Simulation summary

With DFT (LDA), we obtain for an AbA-BcB-CaC-stacked MoS2/WS2/MoS2 heterotrilayer (bottom layer first) (sites lettered from the bottom, anions in capitals, strained to a common lattice) (remark: not checked against measurements) a cell parameter a of 3.124 Å, a change in electrostatic potential from the bottom vacuum to the top vacuum of -161.7 mV and a vertical electric polarisation P_2D (upwards taken as positive) of -1.432 pC/m.